DFT results

* orthorhombic Mg6Au2Al (space group Immm): DFT-r2SCAN Au–Al nearest-neighbor distance 2.54 Å, Mg–Au nearest-neighbor distance 2.66 Å, Mg–Al nearest-neighbor distance 3.01 Å
* ZnTa2(P2O7)3 (space group P21/c): DFT-r2SCAN P–O nearest-neighbor distance 1.47 Å, Ta–O nearest-neighbor distance 1.95 Å, Zn–O nearest-neighbor distance 2.03 Å